With HSE06 on r²SCAN geometries, we obtain for an O atom (bonded to 3 Ga; 3.85 Å from the defect) at an O vacancy (charge +2; the missing O was bonded to 3 Ga; nearest metals Ga at 1.8 Å, Ga at 2.4 Å, Ga at 2.6 Å, Ga at 2.9 Å and Ga at 3.3 Å) in amorphous Ga-Zn mixed oxide with a molar Ga-to-Zn ratio of 5:1 (remark: such values missed their lab check; a learned potential made the glass; includes a lasting rearrangement of the glass) a ¹⁷O NMR quadrupolar coupling parameter C_Q of 6.10 MHz.

Calculations on the reactant complex of the gas-phase protolysis Ni(tmeda)Cl2 + CH3CH(CH3)OH → Ni(CH3CH(CH3)O)(tmeda)Cl + HCl (triplet; tmeda: tetramethylethylenediamine) with PW6B95-D3(BJ)//ωB97X-D3(BJ) (remark: not checked against measurements) yield an enthalpy relative to the separated reactants at 298 K of -62.6 kJ/mol.

With PBE0-D3(BJ)/SMD//B3LYP-D4, we obtain for the aqueous-phase reaction of OH⁻ and N(CH₃)₄⁺ with the silicon cluster model SiH₂(OH)-SiH₃ that breaks the Si–Si bond (extra explicit H2O: 3, etchant: 1 mol/L, preassociated, mechanism: associative) (remark: this method missed its lab check) a ΔG of the product complex vs. separated reactants (25 °C) of -98.6 kJ/mol.

Calculations on cubic zinc-blende GaN with 12.5% of the cations substituted by Zn and 4.17% by W (zero stress, one Ga₄₀Zn₆W₂N₄₈ special quasirandom structure (SQS)) with r²SCAN (remark: not checked against measurements) yield a cell length a of 4.528 Å.